Within B3LYP-D4/C-PCM, the second transition state in the aqueous cleavage of the Sc-O bond of Sc(OH)₂(H₂O)-OSi(OH)₃ (a cluster model of Sc silicate) by HF (3 further explicit waters, etchant at 1 mol/L, a path on which the metal first binds the new group; at this point: Sc-O breaks) is found to have a Sc-O distance (bond to the leaving group) of 2.910 Å and a magnitude of the imaginary frequency of 97 cm-1.

the gas-phase protolysis Sc(Me-amd)Cp2 + HCOOH → Sc(HCOO)Cp2 + HMe-amd (HMe-amd: N,N'-dimethylacetamidine, Me-amd: N,N'-dimethylacetamidinate) was studied in ωB97X-D3(BJ), where its Sc-O distance (new bond in the first product) equals 2.19 Å, its Sc-O Mayer bond order (new bond in the first product) equals 1.07, its Hirshfeld charge on the Sc in the first product equals 0.45 e, its H-N distance (new bond in the second product) equals 1.00 Å and its H-N Mayer bond order (new bond in the second product) equals 0.97.